First-principles data

Crystal & Space group & Method & Net moment [μB per atom] \\
\hline
titanium oxybromide (TiOBr) & Pmmn, orthorhombic & r2SCAN+U+rVV10 & 0.0 \\